Simulation summary

When the reaction Zr-O + H2 → Zr-H + H-O of one molecule with one Zr-O bond in amorphous ZrO2 (at one 2.02 Å bond picked as typical, with the attacked Zr bonded to 7 O, and the leaving O to 3 Zr at angles of 107° and 145° to the bond, in the product) is calculated with r2SCAN+rVV10 (remark: a learned potential made the glass; other bonds change too; the attacked bond doesn't fully break), the distance between the attacked Zr and the leaving O is 2.12 Å, the distance between the attacked Zr and the attacking H of the molecule is 2.18 Å, the d(H_attacking–H_transferred) is 3.30 Å and the d(O_leaving–H_transferred) is 0.98 Å.